Calculated properties

Q: What does PBE give for a sheet of AuCl (+1% biaxial strain in its plane)?
A: The electron affinity is 3.5 eV.

Q: What does HSE06@PBE give for a free-standing 2D crystal of BiSbTe3 (biaxially strained in plane by +6%) (remark: doubtful)?
A: The electron affinity is 5.0 eV.